{"compound": "tetragonal Au1 Cu2 In1", "space_group": "P4/mmm", "method": "AM05", "formation energy [eV per atom]": -0.05}
{"compound": "tetragonal Al1 Ba1 Ga2 Zn1", "space_group": "I-4m2", "system": "-2% [001] uniaxial strain", "method": "PBEsol", "remark": "without LO-TO splitting", "highest zone-center phonon [cm⁻¹]": 255}
{"compound": "Ge3PO4F3", "space_group": "P1", "method": "SevenNet-0 (machine-learned potential)", "shear modulus (Hill average) [GPa]": 6.64, "Young's modulus (Hill average) [GPa]": 16.27, "Poisson's ratio (Hill average)": 0.226, "longitudinal speed of sound in a polycrystal [km/s]": 2.472, "transverse speed of sound in a polycrystal [km/s]": 1.471, "elastic Debye temperature [K]": 184.3}
{"compound": "hexagonal Mo2 P3", "space_group": "P-6m2", "system": "(0001) plane strained biaxially by +2.25%, remaining dimensions unchanged", "method": "revTPSS", "density of states within about 0.2 eV of the Fermi level [states/eV per atom]": 0.233, "energy relative to the unstrained cell [meV/atom]": 15.80, "mean in-plane stress, positive in tension [GPa]": 7.072}
{"compound": "orthorhombic Cd1 O3 Sr2", "space_group": "Immm", "method": "r2SCAN+D3(BJ)", "lowest optical phonon at the zone centre (negative if imaginary) [cm⁻¹]": 77.16, "mean electronic relative permittivity": 4.125, "long-wavelength refractive index (mean over directions)": 2.031}
{"compound": "orthorhombic Nb11 Os1", "space_group": "Immm", "system": "at p = 6 GPa", "method": "MACE-MPA-0 (machine-learned potential)", "lowest optical phonon at the zone centre (negative if imaginary) [cm⁻¹]": 115.8}
{"compound": "RbFeSe2", "space_group": "C2/c", "system": "+0.8% biaxial strain in the (010) plane", "method": "r2SCAN+rVV10", "magnetic moment [μB per atom]": 0.00}
{"compound": "hexagonal close-packed nickel", "method": "LDA", "remark": "doubtful", "mean Fermi velocity [10⁵ m/s]": 2.028}